DFT results

Ga2TeSe2 (space group Cc) was studied in r²SCAN and r²SCAN+rVV10, where its highest polar longitudinal optical phonon frequency equals 290 cm⁻¹. Within DFT-r2SCAN, monoclinic rubidium tantalate (space group C2/m) is found to have a highest polar longitudinal optical phonon frequency of 881 cm⁻¹.